DFT results

monoclinic Y2ZnSn (#11) | PET-OMat-S (machine-learned potential) | formation energy: -0.6 eV/atom
GeSiC (Cm), neutral Si vacancy (next to 1 C), 36-atom cell | r2SCAN | density of states within about 0.4 eV of the Fermi level: 0.155 states/eV per atom
tetragonal Sr4GeS5 (#79), neutral Ge-site vacancy, pure-element reservoirs, 40-atom supercell | r2SCAN | formation energy: 1.5 eV
monoclinic Mg2AuGa2 (#12), Ag replacing Mg (9-fold site), 1 out of 12 | rev-vdW-DF2 | density of states within about 0.4 eV of the Fermi level: 0.296 states/eV per atom
monoclinic Sc6Sb5Te (#12) | PET-MAD-S 1.6 (machine-learned potential) (remark: without LO-TO splitting) | highest zone-center phonon: 214 cm-1
NaGaGeS4 (I-4), Al substituting for Ge, 1 in 4 | r2SCAN | lattice constant a: 6.211 Å | lattice constant c: 8.829 Å | mean distance from the doped site to its 4 nearest neighbours: 2.249 Å | change in volume per atom: 0.440 %
monoclinic GaAl5P4As2 (#8), neutral As-site vacancy (next to 2 Al and 2 Ga), periodic cell with 36 atoms | PBEsol (remark: doubtful) | net spin moment of the cell: 0.242 μB | largest spin moment on one atom: 0.031 μB
tetragonal MnFe2CoPt2 (#99) | MACE-MPA-0 (machine-learned potential) | elastic constant C44: 113.1 GPa | Poisson's ratio (Hill average): 0.269 | longitudinal speed of sound in a polycrystal: 4.526 km/s | transverse speed of sound in a polycrystal: 2.543 km/s | elastic Debye temperature: 357.0 K
anti-CdCl2-type caesium oxide, (11-20) surface, 6.2-Å-thick slab | r2SCAN | surface energy: 0.2 J/m2
LiNbO3-type magnesium metastannate, (11-20) surface, 10.5-Å-thick slab | r2SCAN | surface energy: 1.8 J/m2
cubic CsTe2O6 (#227), neutral native Te interstitial, pure-element reservoirs, 36-atom supercell | HSE06 (remark: doubtful: it includes the strain energy of another functional's geometry) | formation energy: 2.4 eV
tetragonal MnFe3CoNi (#99), (110) surface, 3.5-Å-thick slab | HSEsol | magnetic moment: 2.7 μB/atom
monoclinic Pb3CdSeTe3 (#8), (010) surface, 8.8-Å-thick slab | PBEsol | surface energy: 0.3 J/m2
tetragonal Mg3BN3 (magnesium boron nitride) (#123), Hg replacing B, 1 out of 8 | LDA (remark: doubtful) | net spin moment of the cell: 0.000 μB | largest spin moment on one atom: 0.000 μB
trigonal ZnIr2Sn2 (#164), neutral antisite Ir on the Zn sublattice, pure-element reservoirs, 30-atom supercell | PBEsol | formation energy: 1.4 eV
monoclinic Ta3WCu4Al4 (#8), neutral Ta-site vacancy (next to 5 Al, 7 Cu, 3 Ta and 1 W), pure-element reservoirs, 36-atom supercell | HSE06 (remark: doubtful: it includes the strain energy of another functional's geometry) | formation energy: 3.9 eV